First-principles data

According to HSEsol, Au incorporated on the Si sublattice (AuSi) in α-quartz SiO2 (ground-state configuration in each charge state) (remark: the supercell may bias an open shell's anisotropy; depends on the cell's size; not checked against measurements) has a slope of the formation energy with tensile biaxial strain in the (001) plane (charge 0) of -72 meV/%, a slope of the formation energy with tensile strain under uniaxial stress along [100] (charge 0, minimum over orientations) of -61 meV/% and a slope of the formation energy with tensile strain under uniaxial stress along [100] (charge 0, maximum over orientations) of 18 meV/%.
According to DD-PBE0 on HSE06 geometries, Fe incorporated on the Hf sublattice (FeHf) in HfSiO4 (I41/amd) (charge 0, spin 3, about C1 symmetry, nucleus: O with 1 Si at 1.67 Å and 1 Hf at 2.14 Å, 2.8 Å from the atom with the most spin) (remark: the ground state is unsure) has an isotropic ¹⁷O hyperfine coupling a of -8.53 MHz, an axial ¹⁷O hyperfine coupling b (A∥ = a + 2b) of -19.4 MHz, a quadrupole coupling eQVzz/h of ¹⁷O of -12.5 MHz and a net spin on the atom (in its Voronoi cell) of 0.733 electrons.
At the LAK ΔSCF on r²SCAN geometries level, a Zn atom (neighbours O at 1.97, 1.99 and 2.00 Å; H at 1.58 Å; nearest metal Zn at 2.91 Å; 1.58 Å from the defect) at an O vacancy holding one H (charge -1; as H on metal; the missing O was bonded to 1 In, 1 Ga and 2 Zn; nearest metals In at 1.7 Å, Zn at 2.1 Å, Zn at 2.2 Å, Ga at 2.6 Å and Ga at 3.5 Å) in In-Ga-Zn oxide (amorphous, 1:1:2 metal atomic ratio) (remark: not checked against measurements; a learned potential made the glass; metals trap two of the electrons, and in HSE06 such forms are almost never as stable as charge +1; without the cell's charged background, about 0.2 eV higher per unit of positive charge) shows a core-level Zn 2p binding-energy shift (relative to its element's mean in the defect-free film) of 0.31 eV.
According to detailed balance with unit sticking on rev-vdW-DF2, H2 on the (100) surface of iridium (remark: this method missed its lab check on binding energies; some starts fell apart, so it may be short-lived) has a log10 of the desorption rate constant in s⁻¹ (200 °C) of 11.7, a log10 of the desorption rate constant in s⁻¹ (300 °C) of 11.6 and a log10 of the desorption rate constant in s⁻¹ (400 °C) of 11.6.